DFT results

Crystal  Space group  System  Functional  Remark  Thermopower S with 1e+18 carriers/cm³ at 600 K [μV K⁻¹]  Thermopower S with 1e+19 carriers/cm³ at 600 K [μV K⁻¹]  Thermopower S with 1e+20 carriers/cm³ at 600 K [μV K⁻¹]  Thermopower S with 1e+21 carriers/cm³ at 600 K [μV K⁻¹]
chalcopyrite CdGeP₂  -  free holes  r2SCAN with spin–orbit coupling  -  562  370  210  96
Bi2S3  R-3m  holes  HSE06 with spin–orbit coupling  -  632  458  281  128
Zr2Ni2InSb  I-42d  holes  HSE06 with spin–orbit coupling  -  130  513  334  146
ordered Hg₀.₂₅Zn₀.₇₅O  Pmn2₁, orthorhombic  free holes  r2SCAN with spin–orbit coupling  The undoped crystal's own electrons and holes change the coefficient by 10 μV/K or more up to 10¹⁹ per cm³ at 300 K, up to 10²⁰ at 600 K and up to 10²⁰ at 900 K, and the second set's often at heavier doping and lower temperature too. Those values, of which some even have their sign reversed, hang on the gap, and on giving electrons and holes the same relaxation time. r2SCAN usually makes a gap too narrow. HSE06 gives these bands a gap of 1.22 eV  -104  -54  261  157